{"formula": "B1 zinc oxide", "case": "temperature: 300, bands: hse06, carriers: electrons, doping: 19", "xc": "AMSET (r2SCAN's bands fitted to HSE06's, without spin-orbit coupling)", "polar optical phonon (POP) fraction of intrinsic electron scattering at 300 K [%]": 97, "inverse electron lifetime due to polar phonons in the impurity-free crystal at 300 K [per ps]": 25.4, "AMSET-predicted Seebeck coefficient α at 300 K for 10¹⁹ cm⁻³ electron doping [μV K⁻¹]": -92, "n-type power factor anisotropy at 300 K (AMSET, best-axis peak over worst-axis value at the same doping)": 1}
{"formula": "Zr₁₀Sb₆I", "sg": "P3̄1m, No. 162", "xc": "r2SCAN+rVV10", "volume per atom [Å3/atom]": 22.2}